[DD-RSH-CAM] hexagonal Ga2S3 (P61), Sn on Ga's site, site 6a at 0.01 0.33 0 (remark: further charges may be stable): transition level above valence band (+1/-1) = 2.20 eV, transition level below conduction band (+1/-1) = 1.31 eV
[DFT (r2SCAN)] NaCl-type AgF(111), terminated by half a plane of F, with Ag beneath: surface energy = 0.48 J/m²
[hybrid DFT (HSE06)] CdTe (F-43m), Be migration by the interstitial mechanism, zinc-blende, charge +2: migration barrier (in all three dimensions) = 0.80 eV
[DFT (r2SCAN)] Ta6Fe7 μ phase(0001), terminated by 3 Fe, with Ta beneath: work function = 4.87 eV
[r2SCAN with HSE06 band edges] Ge1 O4 Ti1 (No. 14), Pm replacing Ti (remark: further charges may be stable): unpaired electrons outside 4f shells (charge 0) = 1, unpaired electrons outside 4f shells (charge -1) = 0.00
[r2SCAN with HSE06 band edges] ε-Ag2V4O11, Sr replacing Ag: transition level above valence band (+1/0) = 1.87 eV, transition level below conduction band (+1/0) = 0.03 eV
[DFT (r2SCAN)] Br1 Re3 S4(001) (No. 14), Br-terminated, with S, ReS2 and 2 Re beneath: empty surface states below conduction bottom = 0.36 eV, tensile surface stress averaged over directions = 0.0 N/m
[hybrid DFT (HSE06)] Ba4TiP4 (P-43n), (100) surface, ending in 2 Ba over 2 P (out of Ba4P2), Ti, Ba4P2, 2 Ba, 2 P, 4 P, 2 Ba, 3 Ti, 2 Ba and 6 P, from the bulk band edges: electron affinity = 0.90 eV
[r2SCAN with HSE06 band edges] CuPt-ordered Ga2AsP, native P interstitial: unpaired electrons (charge +1) = 0.00, unpaired electrons (charge 0) = 1, unpaired electrons (charge -1) = 0.00
[DFT (r2SCAN)] clinopyroxene MgGeO3(110) (No. 15), O-terminated, with Mg beneath, from the bulk band edges: ionization potential = 7.34 eV
[r2SCAN+rVV10 with HSE06 band edges] 2H-MoSe2, Re replacing Mo, in the growth that favours it most: formation energy with Fermi level in mid gap = 0.62 eV
[r2SCAN+rVV10] HgSb2F12 (P-1): volume = 14.0 Å³ per atom
[hybrid DFT (HSE06)] InGaZnO4 (indium gallium zinc oxide) (No. 10), complex of N replacing O and Si replacing Ga, an ordered alloy (remark: N_O(+5) may not be converged): binding energy (positive if they attract) (Fermi level at the valence band's top) = -3.03 eV
[DFT (r2SCAN)] AlN (aluminum nitride), complex of O replacing N and Si replacing Al: lowest energy found relative to the nearest pair (charge +2, 3.08 Å apart) = -0.64 eV, lowest energy found relative to the nearest pair (charge +2, 3.64 Å apart) = -0.67 eV, lowest energy found relative to the nearest pair (charge +2, 4.37 Å apart) = -0.72 eV
[r2SCAN with HSE06 band edges] Ba1 O2 Se2 Sr1 Zn2 (No. 156), vacancy on the Se sublattice, site 1a at 0 0 0.7: unpaired electrons (charge +2) = 0.00, unpaired electrons (charge 0) = 0.00, unpaired electrons (charge -1) = 1
[r2SCAN+U] Ba2GdMoO6 (barium gadolinium molybdenum oxide) (No. 12), (010) surface, GdMoO4-terminated, with O beneath, from the bulk band edges: ionization potential = 3.99 eV
[DFT (r2SCAN)] Y4Al4O11 (P1): volume = 10.7 Å³ per atom
[DFT (r2SCAN)] Zr6NiAs2 (P-62m), (0001) surface, ending in Zr3As2 over Zr3Ni: work function = 3.42 eV
[DFT (r2SCAN)] intermetallic CuAl(100) (No. 51), CuAl-terminated, with CuAl beneath: outer atoms move out from slab middle (Cu) = -0.04 Å, outer atoms move out from slab middle (Al) = 0.05 Å
[r2SCAN+rVV10] CsCdAs (cesium cadmium arsenide) (No. 129): energy above hull = 0.0 meV/atom, cohesive energy = 2.29 eV/atom, density = 5.75 g/cm³
[r2SCAN+rVV10] Ac3Si2S8I (C2/c): nearest neighbours (Si–S) = 2.11 Å, nearest neighbours (Ac–S) = 3.01 Å, nearest neighbours (Ac–I) = 3.46 Å
[DFT (r2SCAN)] intermetallic LaCuAl3(101) (No. 107), Al-terminated, with Cu beneath and, on the other side, La-terminated, with Al and Al beneath: mean surface energy = 1.55 J/m², mean tensile surface stress averaged over directions = 0.5 N/m
[PBE0] MgO (magnesium oxide), complex of Na replacing Mg and a vacancy on the Mg sublattice: transition level above valence band (+1/0) = 0.68 eV, transition level above valence band (0/-1) = 1.03 eV, transition level above valence band (-1/-2) = 1.73 eV, transition level above valence band (-2/-3) = 2.14 eV
[r2SCAN+rVV10] K6Na3AlSb4 (potassium sodium aluminum antimonide) (No. 194), (0001) surface, terminated by half a plane of Sb, with 3 K beneath, from the bulk band edges: ionization potential = 2.84 eV
[DFT (r2SCAN)] intermetallic CuIn(10-11) (No. 191), terminated by 2 Cu, with In beneath: work function = 4.18 eV
[r2SCAN+rVV10] RbYbSb (rubidium ytterbium antimonide) (No. 129), neutral vacancy on the Sb sublattice, Sb-rich: defect formation energy = 4.25 eV
[DFT (r2SCAN)] CaPdSi (calcium palladium silicide) (No. 14), (001) surface, Pd-terminated, with Ca beneath: work function = 3.42 eV
[r2SCAN+rVV10 with HSE06 band edges] leiteite ZnAs2O4, native Zn interstitial (remark: further charges may be stable): transition level above valence band (+2/0) = 2.76 eV, transition level below conduction band (+2/0) = 2.09 eV
[DFT (r2SCAN)] La2RhSi3 (P6/mmm), (20-21) surface, ending in RhSi3 over 4 La: outer atoms move out from slab middle (Si) = -0.13 Å, outer atoms move out from slab middle (Rh) = -0.76 Å
[r2SCAN with HSE06 band edges] Zn4P6N12S (I-43m), interstitial N (remark: further charges may be stable): unpaired electrons (charge +1) = 2, unpaired electrons (charge 0) = 1, unpaired electrons (charge -1) = 0.00, unpaired electrons (charge -3) = 0.00
[DFT (r2SCAN)] SmH3 (P-3c1), (10-11) surface, ending in 2 H over H and Sm, from the bulk band edges (remark: 4f levels left out): electron affinity = 4.02 eV
[hybrid DFT (HSE06)] GaSb (gallium antimonide), complex of Zn replacing Ga and a vacancy on the Ga sublattice: binding energy (positive if they attract) (Fermi level at mid-gap) = -0.25 eV, binding energy (positive if they attract) (Fermi level at the conduction band's bottom) = -0.66 eV